HSE06 gives monoclinic BiScS3 (No. 11) an average electron effective mass of 0.95 m₀.
EV93 gives rhombohedral Sr2AuN (No. 166) an average electron effective mass of 0.20 m₀.
HISS predicts that tetragonal SrCu2SiSe4 (No. 121) (remark: doubtful) has an average electron effective mass of 0.40 m₀.
r2SCAN predicts that SnGeSi2O8 (C2/m) has an average electron effective mass of 0.33 m₀.
PBEsol gives CaTaNO2 (I4/mcm) an average electron effective mass of 0.34 m₀.
BEEF-vdW gives monoclinic YLuH4S4Cl2 (No. 6) an average electron effective mass of 0.86 m₀.
PBEsol predicts that tetragonal KNaCdTe2 (No. 119) has an average electron effective mass of 0.13 m₀.
r2SCAN gives CdZn4S4Te (R3m) an average electron effective mass of 0.17 m₀.
r2SCAN gives Sc2InAlN4 (Cmmm) (remark: doubtful) an average electron effective mass of 0.34 m₀.
r2SCAN gives Fr5CuO2Se (P4/mmm) an average electron effective mass of 0.42 m₀.
PBEsol gives tetragonal Ba3Ga2O6 (No. 139) an average electron effective mass of 0.34 m₀.
mTASK gives hexagonal KBrCl2 (No. 194) an average electron effective mass of 2.11 m₀.
MS2 gives tetragonal GaAl2P2Sb (No. 119) an average electron effective mass of 0.35 m₀.
r2SCAN predicts that NaCa2CsCl6 (R3) has an average electron effective mass of 0.45 m₀.
SG4 predicts that orthorhombic ordered Mo0.5W0.5O3 (No. 35) (remark: doubtful) has an average electron effective mass of 0.40 m₀.
optB86b-vdW predicts that trigonal GaAl5PAs5 (No. 156) has an average electron effective mass of 0.12 m₀.
LDA (VWN) gives hexagonal CsAcSe2 (No. 194) an average electron effective mass of 0.55 m₀.
WC gives K4CdP2 (R-3m) an average electron effective mass of 0.26 m₀.
HSE06 predicts that orthorhombic Ba2CdO3 (No. 71) (remark: doubtful) has an average electron effective mass of 0.60 m₀.
PBEsol predicts that triclinic Na2AgTlBr3Cl3 (No. 1) has an average electron effective mass of 0.44 m₀.
r2SCAN predicts that rhombohedral Pb4Cd2SnTe7 (No. 160) (remark: doubtful: the gap is so narrow that the bands may be inverted) has an average electron effective mass of 0.14 m₀.
r2SCAN+rVV10 gives rhombohedral Be3Zn2O5 (No. 160) an average electron effective mass of 0.57 m₀.
r2SCAN predicts that rhombohedral LiLaSn2O6 (No. 146) has an average electron effective mass of 0.43 m₀.
WC predicts that orthorhombic ordered Cd0.25Zn0.75S0.5Se0.5 (No. 38) has an average electron effective mass of 0.11 m₀.
MN15-L predicts that Zn3Se2Te (Imm2) has an average electron effective mass of 0.13 m₀.
optPBE-vdW gives monoclinic ordered AlSiTe0.5S0.5 (No. 10) an average electron effective mass of 0.38 m₀.
LDA predicts that monoclinic AgZn2AlSO3 (No. 8) has an average electron effective mass of 0.20 m₀.
r2SCAN+SOC gives Li2ZnGeTe4 (I-42m) an average electron effective mass of 0.25 m₀.
PBEsol gives trigonal NaTlS (No. 156) an average electron effective mass of 0.22 m₀.
rVV10 gives rhombohedral ordered Bi2S0.5Se1.5Te (No. 160) an average electron effective mass of 0.12 m₀.
r2SCAN+rVV10 predicts that TiGe2O6 (P-31m) has an average electron effective mass of 1.32 m₀.
mBEEF gives monoclinic ordered Ba0.5Ca0.5SnTe2 (No. 10) an average electron effective mass of 0.24 m₀.